Computed values

| compound | symmetry | system | method | remark | result |
|---|---|---|---|---|---|
| GaP | - | complex of a S-on-P substitution and a N-on-P substitution, charge 0, spin 1/2, about Cs symmetry, nucleus: P with 4 Ga at 2.35 to 2.43 Å, 2.43 Å from the atom with the most spin, mean of 2 alike | r²SCAN on HSE06 geometries | this charge is never the stable one | net spin on the atom (in its Voronoi cell) 0.045 electrons |
| InP | - | complex of a P antisite on the In site and a P antisite on the In site, charge +1, spin 1/2, about C1 symmetry, nucleus: P with 3 In at 2.55 to 2.56 Å and 1 P at 2.63 Å, with the most spin | PBEsol on HSE06 geometries | this charge is never the stable one | net spin on the atom (in its Voronoi cell) 0.268 electrons |
| 4H-SiC | P63mc | P on Si's site next to vanadium (V, which isn't a vacancy) on Si's site, 4H polytype, charge +1, spin 1/2, on the quasi-cubic site of Si and the quasi-cubic site of Si, about C1 symmetry, nucleus: Si with 4 C at 1.88 to 1.90 Å, 3.13 Å from the atom with the most spin, mean of 2 alike | HSE | - | net spin on the atom (in its Voronoi cell) 0.005 electrons; net s spin on the atom (in its PAW sphere) 0.002 electrons; net p spin on the atom (in its PAW sphere) 0.003 electrons |
| rutile O2Ti | - | complex of an O vacancy defect and a Mg-on-Ti substitution, charge -1, spin 1/2, about C1 symmetry, nucleus: Ti with 6 O at 1.97 to 2.05 Å, with the most spin | r²SCAN on HSE06 geometries | - | net spin on the atom (in its Voronoi cell) 0.509 electrons |
| zinc-blende SiGe | F-43m | interstitial vanadium (V, which isn't a vacancy), an ordered alloy, charge 0, spin 1/2, about C3v symmetry, nucleus: Ge with 4 Si at 2.40 to 2.48 Å and 1 V at 2.78 Å, 2.78 Å from the atom with the most spin, mean of 3 alike | r²SCAN on HSE06 geometries | the ground state is unsure | net spin on the atom (in its Voronoi cell) 0.040 electrons |
| AlN | - | complex of a Zr-on-Al substitution and a B-on-Al substitution, charge 0, spin 1/2, about C1 symmetry, nucleus: Al with 4 N at 1.89 to 1.91 Å, 5.31 Å from the atom with the most spin | PBEsol on HSE06 geometries | - | net spin on the atom (in its Voronoi cell) 0.005 electrons |
| baddeleyite-type HfO2 | - | complex of a Nb-on-Hf substitution and a La-on-Hf substitution, charge +1, spin 1/2, about C1 symmetry, nucleus: Hf with 7 O at 2.00 to 2.42 Å, 2.2 Å from the atom with the most spin | PBEsol on HSE06 geometries | - | net spin on the atom (in its Voronoi cell) -0.009 electrons |
| C | Fd-3m, no. 227 | complex of substitutional N and substitutional B, charge -1, spin 1/2, about Cs symmetry, nucleus: C with 4 C at 1.48 to 1.55 Å, 1.48 Å from the atom with the most spin, mean of 2 alike | r²SCAN on HSE06 geometries | - | net spin on the atom (in its Voronoi cell) -0.005 electrons |
| AsGa | - | complex of a Ga vacancy defect and a Te-on-As substitution, charge -1, spin 1/2, about Cs symmetry, nucleus: Ga with 4 As at 2.45 to 2.47 Å, 2.45 Å from the atom with the most spin | DD-PBE0 on HSE06 geometries | sensitive to the k-mesh | net spin on the atom (in its Voronoi cell) 0.010 electrons |
| Ge | - | complex of substitutional S and substitutional In, at the measured lattice, charge 0, spin 1/2, about C3v symmetry, nucleus: Ge with 4 Ge at 2.45 to 2.46 Å, 3.92 Å from the atom with the most spin, mean of 6 alike | r²SCAN on HSE06 geometries | the cell is far too small for this state; sensitive to the k-mesh | net spin on the atom (in its Voronoi cell) 0.016 electrons |
| diamond cubic Si | Fd-3m | Au on Si's site next to interstitial vanadium (V, which isn't a vacancy), charge +1, spin 1/2, about C2v symmetry, nucleus: Si with 4 Si at 2.36 to 2.37 Å, 7.07 Å from the atom with the most spin, mean of 2 alike | r²SCAN on HSE06 geometries | the ground state is unsure; may be spin-contaminated | net spin on the atom (in its Voronoi cell) -0.034 electrons |
| HfZrO4 | Pc | W on Hf's site next to interstitial H, polar orthorhombic phase, Hf and Zr in alternate (001) planes, charge +1, spin 1, about C1 symmetry, nucleus: O with 1 W at 2.07 Å, 2 Zr at 2.15 to 2.28 Å and 1 Hf at 2.23 Å, 2.07 Å from the atom with the most spin | r²SCAN on HSE06 geometries | - | net spin on the atom (in its Voronoi cell) 0.070 electrons |
| bixbyite In2O3 | Ia-3 | Mg on In's site next to Mg on In's site, charge -1, spin 1/2, on the In site with 6 O at a mean 2.18 Å and the In site with 6 O at a mean 2.19 Å, about C1 symmetry, nucleus: Mg with 6 O at 2.10 to 2.18 Å, part of the defect, 2.1 Å from the atom with the most spin | r²SCAN on HSE06 geometries | this charge is never the stable one | net spin on the atom (in its Voronoi cell) -0.007 electrons |
| α-Al2O3 | - | complex of a Zn-on-Al substitution and a Hf-on-Al substitution, charge +1, spin 1/2, about C1 symmetry, nucleus: Hf with 6 O at 1.99 to 2.09 Å, part of the defect, 3.98 Å from the atom with the most spin | HSE | HSE06, which gave the structure, may spread the hole too far | net spin on the atom (in its Voronoi cell) -0.002 electrons; net d spin on the atom (in its PAW sphere) -0.002 electrons |
| GaN | - | complex of a Fe-on-Ga substitution and a B-on-Ga substitution, charge -1, spin 2, about C1 symmetry, nucleus: Fe with 4 N at 2.04 to 2.08 Å, part of the defect and with the most spin | HSE | - | net spin on the atom (in its Voronoi cell) 3.647 electrons; net s spin on the atom (in its PAW sphere) 0.022 electrons; net p spin on the atom (in its PAW sphere) 0.063 electrons; net d spin on the atom (in its PAW sphere) 3.453 electrons |
| cubic Y2O3 | Ia-3 | Hf on Y's site next to interstitial O, charge 0, spin 1/2, on the Y site with 6 O at a mean 2.28 Å, about C1 symmetry, nucleus: Hf with 7 O at 2.11 to 2.23 Å, part of the defect, 2.11 Å from the atom with the most spin | PBEsol on HSE06 geometries | this charge is never the stable one | net spin on the atom (in its Voronoi cell) -0.011 electrons |
| alpha-quartz O2Si | P3221, no. 154 | complex of a K interstitial and an Al-on-Si substitution, charge +1, spin 1/2, about C1 symmetry, nucleus: Si with 4 O at 1.59 to 1.67 Å, 1.67 Å from the atom with the most spin | HSE | HSE06, which gave the structure, may spread the hole too far | net spin on the atom (in its Voronoi cell) -0.005 electrons; net s spin on the atom (in its PAW sphere) -0.003 electrons; net p spin on the atom (in its PAW sphere) -0.006 electrons |
| monoclinic O2Zr | P21/c, no. 14 | complex of an O vacancy defect and a Ga-on-Zr substitution, charge -2, spin 1/2, on the O site with 3 Zr at a mean 2.09 Å, about C1 symmetry, nucleus: Zr with 6 O at 2.11 to 2.26 Å, with the most spin | PBEsol on HSE06 geometries | - | net spin on the atom (in its Voronoi cell) 0.329 electrons |
| alpha-quartz GeO2 | P3121 | Ti on Ge's site, charge +1, spin 1/2, about C1 symmetry, nucleus: Ti with 4 O at 1.76 to 1.99 Å, part of the defect, 1.99 Å from the atom with the most spin | DD-PBE0 on HSE06 geometries | a lower, rearranged state exists | net spin on the atom (in its Voronoi cell) -0.036 electrons |
| rutile SnO2 | P42/mnm | Nb on Sn's site next to Zn on Sn's site, charge +1, spin 1, about C1 symmetry, nucleus: Sn with 6 O at 2.01 to 2.17 Å, 2.17 Å from the atom with the most spin, mean of 2 alike | HSE | - | net spin on the atom (in its Voronoi cell) -0.006 electrons; net s spin on the atom (in its PAW sphere) -0.004 electrons; net p spin on the atom (in its PAW sphere) -0.007 electrons; net d spin on the atom (in its PAW sphere) -0.002 electrons; net f spin on the atom (in its PAW sphere) 0.001 electrons |
| N2OSi2 | Cmc21, no. 36 | complex of a N antisite on the O site and a B-on-Si substitution, charge +1, spin 1/2, about C1 symmetry, nucleus: Si with 1 O at 1.60 Å and 3 N at 1.69 to 1.83 Å, 2.74 Å from the atom with the most spin | PBEsol on HSE06 geometries | - | net spin on the atom (in its Voronoi cell) 0.015 electrons |
| zircon-type O4SiZr | - | complex of a P-on-Si substitution and a N-on-O substitution, charge -1, spin 1/2, about C1 symmetry, nucleus: O with 1 Si at 1.61 Å and 2 Zr at 2.19 to 2.21 Å, 2.21 Å from the atom with the most spin | r²SCAN on HSE06 geometries | this charge is never the stable one | net spin on the atom (in its Voronoi cell) 0.030 electrons |
| beta-N4Si3 | P63/m, no. 176 | vanadium-on-Si substitution, charge 0, spin 1/2, about Cs symmetry, nucleus: Si with 4 N at 1.71 to 1.74 Å, 2.96 Å from the atom with the most spin, mean of 2 alike | PBEsol on HSE06 geometries | - | net spin on the atom (in its Voronoi cell) 0.007 electrons |